Calculated properties

We ran vdW-DF3-opt2 on a (11-20) slab of BaRh2In (R-3m) (9.2 Å film) (remark: doubtful: it includes the strain energy of another functional's geometry) and found that its surface energy is 1.08 J/m². We ran HSE06 hybrid DFT on a (100) slab of orthorhombic perovskite LuCoO3 (5.4 Å film) and found that its ionization potential is 6.64 eV. We ran DFT (PBEsol) on a neutral Ga interstitial in Zr6NiGa2 (P-62m) (27-atom cell, from the pure elements) (remark: doubtful) and found that its formation energy is 0.91 eV. When a (010) slab of Sc6Zn5Sn (Cmmm) (14.2 Å film) is calculated with DFT-LDA (remark: doubtful: it includes the strain energy of another functional's geometry), the surface energy is 1.60 J/m². When a (100) slab of Pd4Au4Ag (I4/mmm) (16.9 Å film) is calculated with r2SCAN meta-GGA, the surface energy is 1.47 J/m². When a (010) film of Sc2ZrNiAu2Al3 (about 12 Å thick ({10-10} on the underlying hexagonal axes)) is calculated with DFT-LDA, the theoretical E_g is 0.00 eV. We ran DFT (PBEsol) on Ge substituting for Nb in KNaLaNbO5 (P4/nmm) (1 in 4) and found that its substitution energy E_sub is 5.77 eV. When a (100) slab of SrO2 (Immm) (10.5 Å film) is calculated with r2SCAN meta-GGA, the EA is 1.23 eV. When the point defect Cd_{Ga} (site 1 of 4) in InGa4BP6 (P1) (1 in 8) is calculated with PBEsol+D3(BJ) (remark: doubtful: it includes the strain energy of another functional's geometry), the substitution energy E_sub is 1.30 eV. We ran r²SCAN+rVV10 on Zr2O (P-3m1) and found that its average volume per atom is 16.0 Å³ per atom. We ran DFT-LDA on MgHgZn2Te2Se2 (P1) and found that its formation enthalpy is -0.55 eV per atom. When the point defect V_{Ti}⁰ (site 2 of 2) in WTi3O8 (P2/m) (24-atom cell) is calculated with r2SCAN meta-GGA, the mean outward relaxation of the nearest neighbours around the defect is 0.267 Å and the greatest distance moved by any host atom is 0.796 Å. We ran DFT (PBEsol) on the point defect Li_{i}⁰ in Ba2Lu2O5 (Ima2) (36-atom cell) (remark: doubtful) and found that its total magnetization of the cell is 0.222 μB and its maximum site-projected spin moment is 0.007 μB. When a (11-20) slab of CsRbY2Se4 (P-6m2) (10.4 Å film) is calculated with N12-SX, the ionization potential is 4.41 eV. We ran DFT (PBEsol) on TiCuSn4 (P4/mcc) and found that its average volume per atom is 20.5 Å³ per atom. When the (10-10) surface of Ti6Ga2As (P-62m) (12.1 Å film) is calculated with PET-OMAD-S (machine-learned potential), the surface energy is 2.03 J/m².